Crystal  Space group  System  Theory  Remark  Substitution energy [eV]
LaPdZnGe2  I-4m2  Ni substituting for Zn, 1 in 5  HSE06 hybrid DFT  -  -0.08
Cu3SbSe4  I-42m  Bi substituting for Sb, 1 in 4  HSE06 hybrid DFT  doubtful: it includes the strain energy of another functional's geometry  0.50
Ta2WMo3N4  P4mm  O substituting for N (site 2 of 4), 1 in 16  DFT (PBEsol)  -  -0.56
ordered Hf0.6Zr0.4S0.2Se1.8  P3m1  Cl at the Se position (site 1 of 9), on 1 of 36 sublattice sites  r²SCAN+D3(BJ)  -  -0.64